In₄Ga₄As₃Sb₅ (space group No. 25), neutral As vacancy (VAs) (site 2 of 3), 32-atom cell by r2SCAN => mean outward shift of the defect site's first shell of neighbours -0.245 Å, largest shift of a host atom 0.574 Å
Mg-In-Ga compound Mg₇In₂Ga₂ (space group No. 12), (100) slab, 10.3 Å film by r2SCAN (remark: doubtful) => density of states within about 0.2 eV of the Fermi level 0.407 states/eV per atom
CsNa₂H₂F(010) (space group No. 71), 4.6 Å film by PET-MAD-S 1.6 (machine-learned potential) => surface energy 0.27 J/m²
2H-tungsten diselenide (space group No. 194), Fe substitutional on W (FeW), 1 in 8 by SevenNet-0 (machine-learned potential) (remark: doubtful: it includes the strain energy of another functional's geometry) => substitution energy 1.56 eV
CaNi4Si2 (space group I4/mcm), (101) surface, 10.1 Å film by MGGAC => calculated band gap 0.00 eV
palladium tin selenide Pd₂SnSe₃ (space group No. 164) by r2SCAN+SOC (remark: doubtful: it includes the strain energy of another functional's geometry) => formation energy -0.38 eV per atom
strontium yttrium fluoride SrYF₅ (space group No. 15), Cd substitutional on Y (CdY), 1 in 4 by HLE16 => net spin moment of the cell 0.997 μB, largest spin moment on one atom 0.469 μB
SrCa7Ni4 (space group P1) by r2SCAN => calculated band gap 0.00 eV
Pb3SnS4 (space group Amm2), neutral S-on-Pb antisite (site 1 of 2), 24-atom cell by TASK => net spin moment of the cell 2 μB, largest spin moment on one atom 0.587 μB
cementite (iron carbide) (space group No. 62) by HSE06 => formation energy 0.22 eV per atom; vs expt.: formation enthalpy = 25.2 kJ/mol (298 K)
lanthanum titanium nitride La₃Ti₂N₆ (space group No. 139), (101) slab, 11.6 Å film by LDA (remark: doubtful: it includes the strain energy of another functional's geometry) => surface energy 1.48 J/m²
MnSbSe2Br (space group Pnma), (010) surface, 7.9 Å film by LDA (remark: not the ground state) => magnetic moment 1.00 μB per atom